First-principles data

[HSE06 on r2SCAN geometries] non-crystalline In-Zn oxide of metal composition In:Zn = 2:1, O atom (bonded to 2 In and 2 Zn; 3.12 Å from the defect) at an O vacancy with one H 3.7 Å away (charge -1; as H on metal; the missing O was bonded to 1 In and 2 Zn; the metals nearest to the vacant site are Zn at 1.7 Å, In at 1.8 Å, Zn at 1.8 Å, Zn at 3.0 Å and In at 3.4 Å) (remark: such values missed their lab check; a learned potential made the glass; it may ionize in a larger cell; metals trap two of the electrons, and in HSE06 such forms are almost never as stable as charge +1): ¹⁷O quadrupole coupling constant (C_Q) = -1.85 MHz